When monoclinic SiO2 in C2/c (+0.8% (010) biaxial strain) is calculated with PBEsol, the calculated bandgap is 5.38 eV. As measured, unstrained SiO2 (phase not stated) has a band gap of 9.0 eV (300 K). When tetragonal Cs3BrI2 in P4/mmm is calculated with LAK, the calculated bandgap is 4.48 eV.